Computed values

HSE03 predicts that a sheet of Mg2Zn2Br7Cl has a calculated band gap of 4.82 eV.
PBE predicts that a (001)-oriented surface of PdNiSi2 (P21/m) (17.5 Å film) (remark: doubtful: it includes the strain energy of another functional's geometry) has a surface energy σ of 1.68 J/m2.